* a-Al2O3 with F coverage of 7.2 nm⁻², surface F atom (bonded to Al, and to Al of the adsorbate; 0.4 Å above the adsorbate-free surface's top heavy atom) beside intact adsorbed AlMe3, coverage = 0.90/nm2: PBEsol ΔSCF on r²SCAN+rVV10 geometries (remark: its lab check passed, but had no case like this; one small patch, and a learned potential made the glass; the surface is metastable, as it has a lower form; partly dissociated, with a bond stretched by over 18%; at best metastable, as a reacted form is lower; a bond of the surface opens) F 1s core-electron binding energy (CEBE) from the adsorbate-free substrate's vacuum level on a scale anchored to one measured line 693.64 eV
* Ru(0001) slab with an ordered (2×2) overlayer of O adatoms in threefold hcp positions (¼ monolayer), F atom (in C4F5; bonded to C; F-C 1.31 Å) of reacted hexafluorobutadiene (split into F (on Ru) and C4F5 (on O and Ru)), coverage = 0.99/nm2: r²SCAN ΔSCF on r²SCAN+rVV10 geometries (remark: its lab check passed, but had no case like this; other products may be lower) F 1s core-level binding energy (CLBE, Fermi-level reference, aligned to one measured peak) 686.70 eV